Compound, Space group, Case, Method, Defect formation enthalpy ΔH_f [eV]
Zr4HfC2N3, No. 12, "neutral vacancy on the Zr sublattice (site 2 of 2), 30-atom cell, μ_i = μ_i(pure element)", GGA-PBE, 5.67